Simulation summary

compound  space group  case  functional  remark  result
TiN  Fm-3m  ordered alloy with F on 1 of 8 N sites, neutral Ti8N7F cell of symmetry Fm-3m  RPBE  -  average lattice parameter a referred to the host unit cell 4.319 Å
aluminum nitride (AlN)  P63mc, #186  ordered substitutional alloy with Sc occupying 1/4 of the Al sites, B4 parent lattice, cell formula Al3ScN4, cell symmetry P3m1, total charge 0, layered ordering with complete (0001) planes of Sc  r2SCAN  a metastable form, as the cell has a lower one with no load  average lattice parameter a referred to the host unit cell 3.194 Å; average lattice parameter c referred to the host unit cell 5.133 Å